compound & case & theory & remark & result \\
\hline
amorphous HfO$_2$ with 6.7×10¹⁴ OH/cm² & reaction O-[C2H6ClSi]* + Hf(NMe2)4 → O-Hf(NMe2)3* + [C2H6ClSi]NMe2 (Hf(NMe2)4 = tetrakis(dimethylamido)hafnium) at a full inhibitor layer of dichlorodimethylsilane (bound by SiMe2Cl2 + H* → SiC2H6Cl* + HCl; 3.3 per nm²), 1.19 nm² cell, gas at 10 Pa & transition-state theory on r2SCAN+rVV10 & not checked against measurements; a higher saddle may lie on the way; an unconfirmed saddle; one patch of a glass that a learned potential made; with estimated vibrations & activation energy for reaction out of the adsorbed state from the Arrhenius equation at 250 °C 1.58 eV; log10 of the pre-exponential factor for the reaction from the adsorbed state in s⁻¹ at 250 °C 10.7; log10 of the surface reaction rate constant relative to the adsorbed state, k in s⁻¹, T = 250 °C -4.5; log k$_b$ (base 10, backward reaction, s⁻¹) at 250 °C 12.2; log10 of the reaction probability at 250 °C -17.5 \\
clean TiN(100) & reaction MoO2Cl2 → MoO2Cl2* (between the inhibitors) at a full inhibitor layer of isopropanol (bound by iPrOH → C3H7O* + ½ H2; 5.0 per nm²), less one molecule per cell,, 1.78 nm² cell, gas at 10 Pa & transition-state theory on rev-vdW-DF2//r2SCAN+rVV10 & not checked against measurements; a lower path may exist; from a constrained structure, not a true saddle; the top may be a constrained point on the way into the layer; with estimated vibrations & activation energy for reaction out of the adsorbed state from the Arrhenius equation at 400 °C 0.60 eV; log10 of the surface reaction rate constant relative to the adsorbed state, k in s⁻¹, T = 400 °C 10.3; log k$_b$ (base 10, backward reaction, s⁻¹) at 400 °C -5.3; log10 of the reaction probability at 400 °C -0.4 \\
bare Cu(111) & reaction Ru(EtCp)(NC4H4) → C11H12NRu* + H* (by C-H scission; Ru(EtCp)(NC4H4) = (ethylcyclopentadienyl)(pyrrolyl)ruthenium) at a full inhibitor layer of butanethiol (bound by BuSH → C4H9S* + ½ H2; 6.1 per nm²), less one molecule per cell,, 1.48 nm² cell, gas at 10 Pa & transition-state theory on optB88-vdW//r2SCAN+rVV10 & not checked against measurements; with estimated vibrations & activation energy for reaction out of the adsorbed state from the Arrhenius equation at 250 °C 3.01 eV; log10 of the surface reaction rate constant relative to the adsorbed state, k in s⁻¹, T = 250 °C -15.4; log k$_b$ (base 10, backward reaction, s⁻¹) at 250 °C 8.7; log10 of the reaction probability at 250 °C -26.2 \\
methylated amorphous SiO2 (a model of SiOCH), with 2.8 Si-CH3 and 1.4 OH per nm², carrying the product of O-H* + Mo(MeCp)(CO)2(NO) → O-Mo(CO)2(NO)* + MeCpH & reaction Mo(CO)2(NO)* + H2 → Mo(CO)(NO)(H2)* + CO, 1.45 nm² cell, gas at 10 Pa & transition-state theory on r2SCAN+rVV10 & not checked against measurements; a lower path may exist; one patch of a glass that a learned potential made; the slab may have a lower form & activation energy for reaction out of the adsorbed state from the Arrhenius equation at 250 °C 1.90 eV; log10 of the pre-exponential factor for the reaction from the adsorbed state in s⁻¹ at 250 °C 13.0; log10 of the surface reaction rate constant relative to the adsorbed state, k in s⁻¹, T = 250 °C -5.4; log k$_b$ (base 10, backward reaction, s⁻¹) at 250 °C 5.7; log10 of the reaction probability at 250 °C -20.2 \\